Zn4TeSe3 [P-43m]
functional: revPBE
calculated energy band gap: 1.26 eV

lanthanum sulfide [P-3m1]
functional: DFT-PBEsol
elastic stiffness c33: 56.66 GPa
elastic stiffness c44: 41.08 GPa
VRH Poisson's ratio: 0.342
longitudinal wave speed c_L in a polycrystal: 4.319 km s⁻¹
polycrystalline shear wave velocity: 2.115 km s⁻¹
θ_D from the mean sound velocity: 240.0 K
expt.: La2S3 (γ, Th3P4-defect structure, I-43d): Debye temperature 285 K

TaPd2 [Immm]
functional: DFT-PBEsol
electronic DOS in a window of about ±0.2 eV centered on the Fermi energy: 0.584 states/eV per atom
mean Fermi speed: 5.293 10⁵ m/s
G_H: 86.80 GPa
modulus of elasticity (Hill average): 231.8 GPa
VRH Poisson's ratio: 0.335
longitudinal wave speed c_L in a polycrystal: 4.948 km s⁻¹

Mg2CaAs2 [P-3m1]
functional: DFT-PBEsol
wavenumber of the lowest-lying optical phonon at the Brillouin zone centre (negative if imaginary): 110.5 cm-1
directionally averaged lattice thermal conductivity κ_L at 300 K: 5.818 W/(m·K)
lattice thermal conductivity perpendicular to the c axis at 300 K: 6.068 W/(m·K)
lattice thermal conductivity parallel to c (300 K): 5.318 W/(m·K)
orientation-averaged phonon thermal conductivity at 300 K for isotopically pure material: 5.885 W/(m·K)